1. AgCuSn2 in P-3m1: DFT-PBE basal-plane ρλ 9.152 10⁻¹⁶ Ω m², bulk resistivity × MFP, c direction 13.67 10⁻¹⁶ Ω m²